r2SCAN gives Mo2Co21B6 [Fm-3m] a cell volume per atom of 9.7 Å³/atom.

HSE06+D3 predicts that monoclinic Tl2B2Se7 [C2/c] has a heat of formation of -0.27 eV/atom.